Simulation summary

compound	symmetry	case	functional	remark	computed VBM–CBM gap [eV]	lab value
Cd3Hg2S2Te3	Imm2, No. 44	-	BEEF-vdW	-	0.00	-
AlInS2	C2, No. 5	-	HSE06	-	1.90	-
wurtzite CdSe	-	+1% uniaxial strain along [1-100]	HSE06	-	1.54	unstrained CdSe (P63mc): band gap 1.7 eV (bulk)
BeAlGaTe3Se	P1	-	HSE06	-	1.76	-
HfTiS4	Imma	-	HSE06	-	0.63	-
GaB3N4	Pm	-	r2SCAN	-	2.93	-
TiCs2Br4Cl2	I4/mmm, No. 139	-	r2SCAN	-	1.75	-
Ti4AsInN2	P-6m2	on the lattice of Ti4AuInN2	HSEsol	-	0.00	-
SrC2-II	C2/c	-	GW (G₀W₀@r2SCAN)	-	4.31	-
Cd6Se4TeS	Cm, No. 8	-	vdW-DF2	doubtful: the gap is so narrow that the bands may be crossed or inverted	0.11	-
NbLaSr2O6	R-3, No. 148	on the lattice of Ba2LaNbO6	B3LYP+SOC	-	5.04	-
Zn7S4Te3	R3m	-	HISS	-	1.49	-
TiNbHf2N2	Amm2, No. 38	-	HSE06	-	0.00	-
BiZn2SbO6	R-3, No. 148	-	SCAN+rVV10	-	2.59	-
MoP4	C2/c, No. 15	-	TM	-	0.00	-
Mg2Ga2Se3Te2	P-3m1	on the lattice of Mg2Al2Se3Te2	HSE06+D3(BJ)	-	1.79	-